Calculated properties

Crystal, Space group, Case, Method, Remark, Result
gaseous AlCl2(NH3), -, name: amminedichloroaluminium, binary-encounter-Bethe (BEB) theory on Hartree-Fock orbitals with an ωB97M-V threshold, not checked against measurements, peak total electron-impact ionization cross section 12.5 Å²; electron energy at the peak of the ionization cross section 66 eV
reaction Ti(CH3)2Cp2* → Ti(CH2)(CH3)Cp2* + H* on Si-terminated TiSi(210) (axes b < c < a), -, -, optB88-vdW//rev-vdW-DF2, this method puts whole depositions too far uphill, reaction energy (each species adsorbed separately) -0.32 eV
pristine W(110), -, "reaction C5H13O2Si* → C3H7* + C2H6O2Si* at a full inhibitor layer of trimethoxy(propyl)silane (bound by Si(nPr)(OMe)3 → SiC5H13O2* + CH2O* + ½ H2; 2.0 per nm²), simulation cell cross-section 1.48 nm²", RPBE//r2SCAN+rVV10, r2SCAN+rVV10 missed its lab check on layers' densities and losses; an unconfirmed saddle, activation barrier 1.34 eV
substitutional F at the O site in low-density amorphous InGaZnO4 (ρ = 5.24 g/cm³), -, "O site with bonds to Ga (1.82, 1.89 Å) and Zn (2.03 Å) before defect formation, ε_F at the CBM, μ = ½E(F2) and ½E(O2)", HSE06, a learned potential made the glass; not checked against measurements; one site in one model; includes a lasting rearrangement of the glass, formation energy (charge -1) 0.28 eV
loss of Br⁻ from ZnClBr on gas-phase electron attachment to leave neutral ZnCl, -, -, r2SCAN-D4//ωB97X-D3(BJ), not checked against measurements, thermochemical threshold energy at 0 K 0.53 eV
YCuPb, "P6_3mc, #186", DFT-r2SCAN optimised crystal structure, PBEsol, -, mean Fermi velocity 5.65 ×10⁵ m/s
Au3In, "Pmmn, #59", cell chosen so that a < b, r2SCAN+SOC, not checked against measurements, ballistic conductance per area (across the (001) plane) 0.692 ×10¹⁵ S/m²; ballistic conductance per area (across the (100) plane) 0.796 ×10¹⁵ S/m²; ballistic conductance per area (across the (010) plane) 0.762 ×10¹⁵ S/m²; ballistic conductance per area (across the (110) plane) 0.803 ×10¹⁵ S/m²; ballistic conductance per area (across the (101) plane) 0.777 ×10¹⁵ S/m²; ballistic conductance per area (across the (011) plane) 0.733 ×10¹⁵ S/m²
monoclinic (P21/c) Hf0.5Zr0.5O2 with Sc on 6.25% of the cation sites and compensating vacancies on 1.56% of the O sites, -, "clamped to the polar phase's (001) plane at 0% biaxial strain, in its own lowest orientation, one quasi-random Hf15Zr15Sc2O63 cell", LDA, not checked against measurements, calculated band gap (counting any defect levels) 3.51 eV
"free-standing defect-free H-phase MoS2 monolayer with one Ni adatom, at 4% biaxial tensile strain", -, at the first-order saddle point of the penetration path, r2SCAN+rVV10, -, deformation energy of the sheet 2.36 eV
in-layer tungsten interstitial in freestanding single-layer 2H-WSe2 biaxially stretched by 4%, -, -, rev-vdW-DF2, the same atoms are lower as another defect; such values missed their lab check, transition level above valence band (0/-1) 1.31 eV; transition level below conduction band (0/-1) -0.22 eV; transition level relative to the vacuum level (0/-1) -4.11 eV
Si-I, -, "Ge-vacancy complex (Ge_Si–V_Si), net magnetization 0 μB (q = +2), 1 μB (q = +1)", DD-r2SCAN, such values missed their lab check, "relaxation energy (charge +2, from the geometry of charge +1) 0.10 eV; Huang Rhys factor (charge +2, from the geometry of charge +1) 7.5; effective phonon energy (charge +2, along the +2/+1 configuration coordinate) 14 meV; relaxation energy (charge +1, from the geometry of charge +2) 0.10 eV; Huang Rhys factor (charge +1, from the geometry of charge +2) 7.4; effective phonon energy (charge +1, along the +2/+1 configuration coordinate) 13 meV"
CH3CHCHCH adsorbed on Si-terminated PtSi(011) (axes b < a < c), -, -, RPBE//rev-vdW-DF2, the same calculation in rev-vdW-DF2 missed its lab check, formation energy (against CH4(g) and H2(g)) 3.61 eV
180° domain wall on the (10-10) plane in wurtzite Ga0.833B0.167N, -, "IDB* (zigzag) domain wall, one random supercell of 216 sites, no configurational averaging", r2SCAN+rVV10, -, mean bond length of Ga (inside a domain) 1.937 Å; mean bond length of B (inside a domain) 1.632 Å; mean bond length of Ga (at the wall) 1.930 Å; mean bond length of B (at the wall) 1.638 Å
α-Al2O3, "R-3c, #167", "Sb on the Al site (Sb_Al), charge-state-specific ground-state geometry", HSE06, not checked against measurements, change in formation energy at a hydrostatic volume change of -1.5% (charge 0) 346 meV; change in formation energy at a hydrostatic volume change of +1.5% (charge 0) -340 meV; change in formation energy at -2% biaxial strain in the (001) plane (charge 0) 999 meV; change in formation energy at +2% biaxial strain in the (001) plane (charge 0) -936 meV; change in formation energy at -1% strain under uniaxial stress along [100] (charge 0) 168 meV; change in formation energy at +1% strain under uniaxial stress along [100] (charge 0) -171 meV
HCOO* on Rh(111), -, cell cross-section 1.01 nm^2, rev-vdW-DF2, -, work function (8.9 per nm²) 5.50 eV; mean Bader charge per adsorbate (8.9 per nm²) -0.45 e; work function (9.9 per nm²) 6.49 eV; mean Bader charge per adsorbate (9.9 per nm²) -0.43 e
monolayer SnS2 on a polar monolayer of α-In2Se3-type Ga2Se3, -, "1×1 on 1×1 cells, the polar layer strained to fit, the polar layer's dipole towards SnS2, which lies on its fourfold side", r2SCAN+rVV10, "not checked against measurements; rough, as the gap is nearly or fully closed", conduction band offset (SnS2's edge minus the polar layer's) -1.337 eV; conduction band edge of SnS2 relative to the vacuum below the polar layer -6.084 eV
F on O's site in amorphous In-Ga-Zn oxide (In:Ga:Zn = 3:1:2), -, "mean over sites, Fermi level at the conduction band minimum, against ½F2 and ½O2", DD-PBE0, a learned potential made the glass; not checked against measurements; some sites trap no further electrons, formation energy (charge +1) -0.68 eV
NiSi, "Pnma, #62", "vacancy-mediated Ni self-diffusion jump, 2.69 Å hop along (-0.02, -0.5, -0.38) in fractional coordinates", PBEsol, not checked against measurements, energy barrier 2.06 eV
cubic GaP, -, "B on the Ga site (B_Ga), neutral charge state", r²SCAN, -, distance from B to P (the 4 nearest P) 2.07 Å; stretching force constant between B and P (the 4 nearest P) 4.5 eV/Å²
gaseous GeF4(thf)⁻, -, "doublet, in loosely held pieces, anion of: tetrafluoro(tetrahydrofuran)germanium", ωB97X-D3(BJ), -, zero-point energy 3.451 eV
β-ZrF4 (-111) facet, -, "reaction Zr* + F* + CH4(g) → Zr(CH3)* + HF(g) at a top Zr atom (originally bonded to 6 F), 1.80 nm^2 surface supercell", HSE06-D3(BJ)//r2SCAN+rVV10, not checked against measurements, reaction energy of the ligand's uptake 2.38 eV
pristine Mo(110), -, "reaction [C6H5N]H* + MoCp2H2 → [C6H5N]MoH(C5H5)2* + H2 (MoCp2H2 = bis(cyclopentadienyl)dihydridomolybdenum) at a full inhibitor layer of aniline (bound by aniline → C6H6N* + ½ H2; 2.6 per nm²), surface cell area 1.54 nm², p = 10 Pa", transition-state theory on r2SCAN+rVV10, "not checked against measurements; from a constrained structure, not a true saddle; with estimated vibrations", log10 of the prefactor of the reaction from the adsorbed state in s⁻¹ (250 °C) 11.6; log10 of the rate constant of the reaction from the adsorbed state in s⁻¹ (250 °C) -19.5
"H-covered Pd(111) at a coverage of 15.3 H atoms/nm², starting from the clean surface", -, "removal of one surface atom as Pd(g), 0.79 nm^2 surface supercell", r2SCAN+rVV10, not checked against measurements; an upper bound; its electronic state is in doubt; r2SCAN+rVV10's magnetism here may be an artefact, "removal energy (at the easiest site found, with any ligands taken from the surface) 5.72 eV"
Al(N(CH3)2)2Cl* → Al(N(CH3)2)Cl* + N(CH3)2* on the Al-terminated RuAl(100) surface, -, -, RPBE//rev-vdW-DF2, this method puts whole depositions too far uphill, reaction energy (each species adsorbed separately) 0.59 eV
"m-ZrO2 (-111) slab in vacuum (P21/c, 5 cation layers)", -, H2O coverage of 2 per 44 Å² on each side, r2SCAN on r2SCAN+rVV10 geometries, the same calculation in r2SCAN+rVV10 missed its lab check, "surface energy (mean of both faces, relative to the crystal and free H2O at 0 K) 0.20 J/m²; energy change from the bare film (per H2O taken up, negative if favorable) -1.296 eV"
Al7BN8, "Cm, #8", "Sb on the B site (Sb_B), ordered alloy", G0W0@r2SCAN + r2SCAN relaxation energies, the host's gap may be too narrow; not converged with the cell's size; not checked against measurements, transition level above valence band (0/-2) 4.42 eV
V_O containing one H in a-Ga2O3, -, "charge state +1, H bonded to two Ga atoms (1.69 and 1.79 Å), closest O 2.66 Å away from H", r²SCAN, a learned potential made the glass; this method's wavenumbers just missed their lab check, highest harmonic wavenumber of H 1496 cm-1; Bader charge of H -0.46 e
single HF molecule on a free-standing h-BN monolayer with a pore formed by removing one six-membered ring and passivating each of the 6 edge atoms with one H, -, -, transition-state theory on rev-vdW-DF2 on r2SCAN+rVV10 geometries, "not checked against measurements; rough, by a factor of ten or more; no tunnelling", "log10 of the rate of crossing the barrier through the sheet in s⁻¹ (per opening, from the gas at 1 bar, 25 °C) -3.5; log10 of the rate of crossing the barrier through the sheet in s⁻¹ (per opening, from the gas at 1 bar, 400 °C) 1.3"
intermediate formed during F⁻-induced Ge–O scission of the GeO2 model cluster Ge(OGeH3)(OH)2-OGeH3 in water, -, "3 further explicit waters, etchant at 1 mol/L, associative path; at this point: adduct", ωB97M-V/SMD//B3LYP-D4, -, Ge-O Wiberg bond order (bond to the leaving group) 0.68; intrinsic atomic orbital charge on the central Ge 1.73 e; intrinsic atomic orbital charge on the leaving O -0.92 e; Ge-F Wiberg bond order (new bond) 0.43
hydroxylated m-HfO2(001) at a bridging OH coverage of 7.6 nm⁻², -, "surface O atom (bonded to 2 Hf, and to Ta of the adsorbate; 0.1 Å above the adsorbate-free surface's top heavy atom; one of 2 alike) beside the adsorbed product of the step O-H* + TaCl5 → O-TaCl4* + HCl, areal coverage of 0.95 per square nanometer", r2SCAN+rVV10, the product may have lower forms, shortest bond length O-Hf 2.24 Å; longest bond length O-Hf 2.25 Å; bond length O-Ta (to the adsorbate) 1.90 Å
tetragonal (P42/nmc) Hf0.5Zr0.5O2 with Si on 12.5% of the cation sites, -, "stress-free, one quasi-random Hf14Zr14Si4O64 cell", r²SCAN, "the same calculation in r2SCAN+rVV10 missed its lab check; the tetragonal cell is distorted, and is tetragonal only on average", energy relative to the antipolar Pbca phase -135.9 meV per formula unit
bare Ru(0001) surface, -, "C atom (in C10H9Ru; bonded to H, 2 C and Ru; one of 7 alike) of the adsorbed product of the step RuCp2 → C10H9Ru* + H* (RuCp2 dissociates at a C-H bond of a ring), areal coverage of 0.99 per square nanometer", r2SCAN on r2SCAN+rVV10 geometries, the product may have lower forms, Bader charge of C (ground state) -0.09 e; range of the initial-state C 1s shifts over the like atoms (highest less lowest) 0.24 eV